Crystal	Space group	Case	Theory	Result
Gd2EuO3	Imm2	+1.5% uniaxial strain along [100]	PBE	magnetic moment 0.00 μB/atom
AlWN2	P-3m1	-	PET-OMat-S (machine-learned potential)	volume 9.4 Å³/atom
Ti2S3Se	-	sheet, -1% uniaxial strain along a shortest lattice vector	revPBE	ionization potential 5.96 eV
MnCoNi6	P4/mmm	-	PBE	formation energy -0.05 eV/atom